1. MoAu (space group Pm-3m): EAM (force field) ΔE_mix vs. Im-3m Mo and Im-3m Au 286.2 meV/atom
2. Au3Mo (space group Fm-3m, no. 225): WC (remark: not the ground state; doubtful: it includes the strain energy of another functional's geometry) ΔE_mix vs. Im-3m Mo and Im-3m Au 341.3 meV/atom
3. Mo3Au (space group Fm-3m): WC (remark: doubtful: it includes the strain energy of another functional's geometry) ΔE_mix vs. Im-3m Mo and Im-3m Au 402.3 meV/atom